Simulation summary

crystal & symmetry & functional & result \\
\hline
ZrInCuSeS$_2$ & Cmcm, No. 63 & r2SCAN with spin–orbit coupling & r2SCAN gap with the coupling 0.63 eV \\
AuCu3-type Sn$_3$Pr & - & r²SCAN & electrons per atom (filled shells, Pr 5d) 2.4; band centre from the Fermi level (filled shells, Pr 5d) -2.93 eV; electrons per atom (filled shells, Sn 5s) 1.5; band centre from the Fermi level (filled shells, Sn 5s) -7.13 eV; electrons per atom (filled shells, Sn 5p) 2.4; band centre from the Fermi level (filled shells, Sn 5p) -2.98 eV \\
Re$_2$NaO$_2$F$_6$ & C2/m, No. 12 & r²SCAN & states at the Fermi level 0.20 per eV per atom \\
TaCuSrS$_4$ & P2$_1$/m, No. 11 & r2SCAN+rVV10 & bulk modulus 24 GPa \\